First-principles data

gaseous ZrCp⁺, triplet, cation of: (cyclopentadienyl)zirconium by ωB97M-V//ωB97X-D3(BJ) (remark: the singlet is spin-contaminated, so the true gap is probably about twice this) -> ΔE_elec(singlet − triplet) 0.14 eV
gaseous MoCpF2⁻, triplet, anion of: (cyclopentadienyl)difluoromolybdenum by B2GP-PLYP-D3(BJ)//ωB97X-D3(BJ) -> ΔE_elec(singlet − triplet) 0.25 eV, quintet-state electronic energy with respect to the triplet state 0.54 eV
gaseous Ir(O2CH)2⁺, triplet, cation of: bis(formato)iridium by B2GP-PLYP-D3(BJ)//ωB97X-D3(BJ) (remark: the singlet is spin-contaminated, so the true gap is probably about twice this) -> ΔE_elec(singlet − triplet) 0.28 eV
gaseous Mo(CO)(CNMe), name: carbonyl(methyl isocyanide)molybdenum by r2SCAN-D4//ωB97X-D3(BJ) (remark: the singlet is spin-contaminated, so the true gap is probably about twice this; a ground state's spin is unsure) -> ΔE_elec(singlet − triplet) 0.18 eV
gaseous MoCl4(NMe2)⁻, triplet, anion of: tetrachloro(dimethylamido)molybdenum by ωB97M-V//ωB97X-D3(BJ) (remark: the singlet is spin-contaminated, so the true gap is probably about twice this) -> ΔE_elec(singlet − triplet) 0.36 eV
gaseous C2F3⁺, triplet, cation of: trifluorovinyl radical by ωB97M-V//ωB97X-D3(BJ) (remark: a ground state's spin is unsure) -> ΔE_elec(singlet − triplet) 0.07 eV
gaseous Zr(NEt2)⁻, triplet, anion of: (diethylamido)zirconium by ωB97M-V//ωB97X-D3(BJ) (remark: the singlet is spin-contaminated, so the true gap is probably about twice this) -> ΔE_elec(singlet − triplet) 0.26 eV
gaseous Ni(O2CH)2, name: bis(formato)nickel by ωB97M-V//ωB97X-D3(BJ) (remark: the singlet is spin-contaminated, so the true gap may differ much; a ground state's spin is unsure) -> ΔE_elec(singlet − triplet) 0.08 eV
gaseous CoCl(CO)2, name: dicarbonylchlorocobalt by r2SCAN-D4//ωB97X-D3(BJ) (remark: the singlet is spin-contaminated, so the true gap is probably about twice this) -> ΔE_elec(singlet − triplet) 0.46 eV
gaseous V(NEtMe)3, name: tris(ethylmethylamido)vanadium by PBE0-D3(BJ)//ωB97X-D3(BJ) (remark: the singlet is spin-contaminated, so the true gap is probably about twice this) -> ΔE_elec(singlet − triplet) 0.45 eV
gaseous RhOI, name: iodooxorhodium by B2GP-PLYP-D3(BJ)//ωB97X-D3(BJ) (remark: the singlet is spin-contaminated, so the true gap is probably about twice this) -> ΔE_elec(singlet − triplet) 0.49 eV
gaseous MoMeCl4⁻, triplet, anion of: tetrachloro(methyl)molybdenum by ωB97M-V//ωB97X-D3(BJ) (remark: the singlet is spin-contaminated, so the true gap is probably about twice this) -> ΔE_elec(singlet − triplet) 0.36 eV
gaseous SeOBr⁻, triplet, anion of: bromooxoselenium by r2SCAN-D4//ωB97X-D3(BJ) (remark: a ground state's spin is unsure) -> ΔE_elec(singlet − triplet) 0.19 eV